monoclinic HfO2, F_O–Sc_Hf pair, charge -1, spin 1/2, on the O site with 3 Hf at a mean 2.08 Å, about C1 symmetry / PBEsol on HSE06 geometries / total spin-up minus spin-down population of the F atoms 0.01 electrons / total spin-up minus spin-down population of the Hf atoms 0.62 electrons / total spin-up minus spin-down population of the O atoms 0.36 electrons / total spin-up minus spin-down population of the Sc atoms 0.00 electrons